[Sn(NH$_{3}$)(H$_{2}$O)$_{5}$]²⁺ dissolved in water, pentagonal pyramidal, singlet
functional: B3LYP-D4/C-PCM with 12 explicit outer waters
average Sn–N(NH₃) bond distance: 2.311 Å
mean Sn–O(water) bond distance: 2.628 Å
number of solute–outer water hydrogen bonds with the solute as donor: 10
count of accepted hydrogen bonds from outer-sphere water: 3